Computed values

Task: estimate the r2SCAN meta-GGA result for trigonal Cu2IrMg3 [P-3m1].
Answer: N(E) within ~0.4 eV of E_F 0.324 states/eV per atom

Q: What does HISS give for V_Ti^× (site 1 of 3) in tetragonal ordered Hf0.2Zr0.2Ti0.6N [I4mm] (supercell size: 50 atoms)?
A: The N(E) within ~0.4 eV of E_F is 0.278 states/eV per atom.

Task: estimate the r²SCAN+SOC result for V_Pt^× (site 2 of 3) in orthorhombic Pt3B [P222_1] (supercell size: 32 atoms).
Answer: N(E) within ~0.4 eV of E_F 0.468 states/eV per atom

Task: estimate the r2SCAN meta-GGA result for monoclinic InAu4 [C2/m].
Answer: N(E) within ~0.4 eV of E_F 0.279 states/eV per atom